Computed values

With PBEsol, we obtain for a neutral vanadium-site vacancy (v$_{\mathrm{V}}$) in rhombohedral AlV$_{3}$Zr$_{2}$ (#166) (24-atom cell, chemical potentials of the pure elements) an energy of formation of 1.7 eV.